{"compound": "regular-density glassy SiO2 (structure created by bond switching)", "system": "one NO molecule, at one cell's lowest site, centred 3 Å from the nearest atom of the undisturbed glass, closest contact N to O 2.77 Å", "method": "r2SCAN on r2SCAN+rVV10 geometries", "remark": "not checked against measurements; the glass is a bond-switching model; the search can miss sites where the gas takes an electron or reacts", "binding energy of the dissolved species in the host (free gas as zero, negative if bound) [eV]": -0.13}
{"compound": "Cs adatom defect in free-standing monolayer WSe2 (2H phase)", "method": "r2SCAN+rVV10", "most stable charge state for E_F at midgap [e]": 1}
{"compound": "clean ZrN(100) surface after uptake of 2.4 O atoms/nm²", "system": "reaction O(g) → O(surface), 0.84 nm² cell", "method": "rev-vdW-DF2//r2SCAN+rVV10", "remark": "not checked against measurements; a rebuilt layer, which a real surface needn't reach", "integral reaction energy at this coverage, averaged from zero coverage [eV]": -6.44}
{"compound": "theta-Al2O3", "space_group": "C2/m", "system": "nitrogen dopant on an oxygen site complexed with an aluminum vacancy (N_O–V_Al), charge -3, spin 1/2, on the Al site with 4 O at a mean 1.77 Å and the O site with 3 Al at a mean 1.83 Å, about Cs symmetry, nucleus: N with 2 Al at 1.92 Å, part of the defect and with the most spin", "method": "DFT-HSE06", "a_iso(¹⁴N) [MHz]": 34.5, "dipolar hyperfine coupling T of ¹⁴N (A∥ = A_iso + 2T) [MHz]": 40.2, "¹⁴N nuclear quadrupole coupling constant [MHz]": 5.17, "asymmetry parameter η": 0.19, "site spin magnetisation (Voronoi-cell integration) [electrons]": 0.899, "integrated s spin density inside the atomic PAW sphere [electrons]": 0.024}